{"compound": "ordered PbSi0.5Ge1.5", "space_group": "Cm", "method": "DFT (PBEsol)", "lattice constant a [Å]": 14.18, "lattice constant b [Å]": 4.268, "lattice constant c [Å]": 6.079, "density [g/cm³]": 6.596, "mean distance to the nearest neighbour [Å]": 2.525, "β of the conventional cell [°]": 115.3}
{"compound": "Ti2NbVO8", "space_group": "Pmmm", "system": "+1% biaxial strain in the (100) plane", "method": "DFT (PBEsol)", "lattice constant a [Å]": 2.926, "lattice constant b [Å]": 6.598, "lattice constant c [Å]": 6.662, "density [g/cm³]": 4.746, "mean distance to the nearest neighbour [Å]": 1.964, "shortest distance from O to its first shell of neighbours [Å]": 1.950}
{"compound": "NbO2", "space_group": "I41/amd", "system": "under an applied pressure of 3 GPa", "measured": "NbO2 (tetragonal, I41/a) at ambient pressure: density = 5.9 g/cm³ (theoretical density)", "method": "DFT (PBE)", "lattice constant a [Å]": 4.019, "lattice constant c [Å]": 8.775, "density [g/cm³]": 5.854, "mean distance to the nearest neighbour [Å]": 2.010}
{"compound": "NbWMo2S8", "space_group": "P3m1", "system": "under biaxial strain of -1% in the (0001) plane", "method": "PBE+D3(BJ)", "lattice constant a [Å]": 3.154, "lattice constant c [Å]": 24.08, "density [g/cm³]": 5.803, "mean distance to the nearest neighbour [Å]": 2.410, "shortest distance from W to its first shell of neighbours [Å]": 2.406, "longest distance from W to its first shell of neighbours [Å]": 2.407}
{"compound": "ordered W0.25Mo0.75Te2", "space_group": "Imm2", "system": "under biaxial strain of +2% in the (010) plane", "method": "rev-vdW-DF2", "lattice constant a [Å]": 3.606, "lattice constant b [Å]": 27.84, "lattice constant c [Å]": 6.245, "density [g/cm³]": 7.906, "mean distance to the nearest neighbour [Å]": 2.746, "shortest distance from Mo to its first shell of neighbours [Å]": 2.745}
{"compound": "NbMoN2", "space_group": "P-6m2", "system": "at 20 GPa", "method": "DFT (PBEsol)", "lattice constant a [Å]": 2.838, "lattice constant c [Å]": 11.09, "density [g/cm³]": 9.310, "mean distance to the nearest neighbour [Å]": 2.139, "shortest distance from N to its first shell of neighbours [Å]": 2.121, "longest distance from N to its first shell of neighbours [Å]": 2.171}
{"compound": "Al2SeS", "space_group": "Pmn21", "method": "DFT (PBE)", "lattice constant a [Å]": 3.748, "lattice constant b [Å]": 5.811, "lattice constant c [Å]": 9.365, "density [g/cm³]": 2.687, "mean distance to the nearest neighbour [Å]": 2.354, "shortest distance from Se to its first shell of neighbours [Å]": 2.435}
{"compound": "HfV", "space_group": "P-6m2", "system": "at 5 GPa", "method": "DFT (PBEsol)", "lattice constant a [Å]": 2.982, "lattice constant c [Å]": 4.466, "density [g/cm³]": 11.08, "mean distance to the nearest neighbour [Å]": 2.820, "shortest distance from V to its first shell of neighbours [Å]": 2.820, "longest distance from V to its first shell of neighbours [Å]": 2.982}
{"compound": "Co4Cu3Al7", "space_group": "P3m1", "system": "+0.8% uniaxial strain along [11-20]", "method": "DFT (PBE)", "lattice constant a [Å]": 2.748, "lattice constant c [Å]": 28.19, "density [g/cm³]": 5.509, "mean distance to the nearest neighbour [Å]": 2.470, "shortest distance from Al to its first shell of neighbours [Å]": 2.428, "longest distance from Al to its first shell of neighbours [Å]": 2.856}
{"compound": "AlB3N2P2", "space_group": "R3m", "system": "at 9 GPa", "method": "DFT (PBEsol)", "lattice constant a [Å]": 3.000, "lattice constant c [Å]": 29.34, "density [g/cm³]": 3.254, "mean distance to the nearest neighbour [Å]": 1.770, "shortest distance from Al to its first shell of neighbours [Å]": 1.839, "longest distance from Al to its first shell of neighbours [Å]": 1.881}
{"compound": "MoSTe", "space_group": "P63mc", "method": "PBE+D3(BJ)", "lattice constant a [Å]": 3.317, "lattice constant c [Å]": 12.76, "density [g/cm³]": 6.983, "mean distance to the nearest neighbour [Å]": 2.515}
{"compound": "Ag2CuAl2", "space_group": "Immm", "system": "under biaxial strain of +0.5% in the (001) plane", "method": "DFT (PBE)", "lattice constant a [Å]": 2.996, "lattice constant b [Å]": 3.944, "lattice constant c [Å]": 13.54, "density [g/cm³]": 6.916, "mean distance to the nearest neighbour [Å]": 2.670, "shortest distance from Al to its first shell of neighbours [Å]": 2.612}
{"compound": "AlB3N2As2", "space_group": "Pmm2", "system": "under an applied pressure of 6 GPa", "method": "rev-vdW-DF2", "lattice constant a [Å]": 3.160, "lattice constant b [Å]": 5.712, "lattice constant c [Å]": 5.455, "density [g/cm³]": 4.001, "mean distance to the nearest neighbour [Å]": 1.621, "shortest distance from B to its first shell of neighbours [Å]": 1.368}
{"compound": "SiGe5", "space_group": "I-4m2", "system": "under an applied pressure of 3 GPa", "method": "DFT (PBEsol)", "lattice constant a [Å]": 3.947, "lattice constant c [Å]": 16.65, "density [g/cm³]": 5.009, "mean distance to the nearest neighbour [Å]": 2.406, "shortest distance from Ge to its first shell of neighbours [Å]": 2.389, "longest distance from Ge to its first shell of neighbours [Å]": 2.426}
{"compound": "Sr2TiPbO6", "space_group": "P4/mmm", "system": "under an applied pressure of 5 GPa", "method": "DFT (PBEsol)", "lattice constant a [Å]": 5.666, "lattice constant c [Å]": 4.042, "density [g/cm³]": 6.735, "mean distance to the nearest neighbour [Å]": 2.128, "shortest distance from Pb to its first shell of neighbours [Å]": 2.021, "longest distance from Pb to its first shell of neighbours [Å]": 2.095}
{"compound": "GaBP2", "space_group": "P3m1", "system": "+2% uniaxial strain along [0001]", "method": "DFT (PBE)", "lattice constant a [Å]": 3.516, "lattice constant c [Å]": 6.077, "density [g/cm³]": 3.637, "mean distance to the nearest neighbour [Å]": 2.104, "shortest distance from P to its first shell of neighbours [Å]": 2.007, "longest distance from P to its first shell of neighbours [Å]": 2.404}